Q: What does PBEsol ΔSCF on r2SCAN geometries give for the P_In–P_In complex in zinc blende InP (charge -2, atom: P with 3 P at 2.16 to 2.23 Å, part of the defect) (remark: such values missed their lab check, which had only other elements; one k-point can split like atoms by about 0.3 eV)?
A: The P 2p core-level shift (CLS) referenced to the ideal bulk crystal is 0.77 eV.

Q: What does r2SCAN ΔSCF give for the Be_Si–P_C complex in 4H-SiC (4H polytype, charge -1, on the Si site with 4 C at 1.89 to 1.90 Å and the C site with 4 Si at 1.89 Å, atom: P with 1 Be at 2.05 Å and 3 Si at 2.14 Å, part of the defect) (remark: such values missed their lab check, which had only other elements)?
A: The P 2p BE shift referenced to the phosphorus-on-silicon defect with charge +1 is -4.51 eV, the P 2p initial-state CLS vs. P_Si (q = +1) is -4.44 eV and the core-hole screening contribution to the P 2p binding-energy shift with respect to substitutional P_Si with charge +1 is -0.07 eV.

Task: estimate the HSE06 ΔSCF result for a P atom (bonded to 1 P at 2.16 Å and 3 In at 2.48 to 2.70 Å; bonded to the added P; 2.4 Å into the InP from the interface) at P on In's site (charge +2; 0.4 Å into the InP from the interface) in a stack of Al₂O₃ on indium-terminated (001) InP (remark: atoms' shifts narrowly missed their lab check; one small model of the interface; includes a wider rearrangement of the stack; atoms move off their sites).
Answer: P 2p BE shift vs. the same atom without the defect 1.34 eV

Q: What does r2SCAN ΔSCF give for the Ga_Si–P_Ge complex in zinc blende SiGe (an ordered alloy, charge 0, atom: P with 3 Si at 2.33 Å and 1 Ga at 2.44 Å, part of the defect) (remark: such values missed their lab check, which had only other elements; one k-point can split like atoms by about 0.3 eV)?
A: The P 2p BE shift referenced to the phosphorus-on-germanium defect with charge +1 is -0.67 eV, the P 2p initial-state CLS vs. P_Ge (q = +1) is -0.70 eV and the core-hole screening contribution to the P 2p binding-energy shift with respect to substitutional P_Ge with charge +1 is 0.03 eV.

Q: What does r2SCAN ΔSCF give for the point defect Gaᵢ in zinc blende GaP (charge +3, atom: P with 5 Ga at 2.38 to 2.53 Å, 2.4 Å from the defect) (remark: such values missed their lab check, which had only other elements; one k-point can split like atoms by about 0.3 eV)?
A: The P 2p core-level shift (CLS) referenced to the ideal bulk crystal is 1.20 eV, the initial-state term of ΔE_B(P 2p) (defective minus perfect crystal) is 1.30 eV and the ΔE_B(P 2p) due to final-state effects (vs. the pristine host) is -0.10 eV.

Task: estimate the r2SCAN ΔSCF result for the Li_Ga–P_N complex in wurtzite GaN (charge -2, atom: P with 3 Ga at 2.19 Å and 1 Li at 2.23 Å, part of the defect) (remark: such values missed their lab check, which had only other elements).
Answer: P 2p BE shift referenced to the phosphorus-on-gallium defect with charge +2 -7.59 eV, P 2p initial-state CLS vs. P_Ga (q = +2) -7.13 eV and core-hole screening contribution to the P 2p binding-energy shift with respect to substitutional P_Ga with charge +2 -0.46 eV

Task: estimate the HSE06 ΔSCF on r2SCAN geometries result for the Hf_Si–P_Si complex in β-Si₃N₄ in P6₃/m (charge -3, atom: P with 2 N at 1.83 to 1.84 Å, part of the defect) (remark: such values missed their lab check, which had only other elements).
Answer: P 2p BE shift referenced to the phosphorus-on-silicon defect with charge +1 -6.23 eV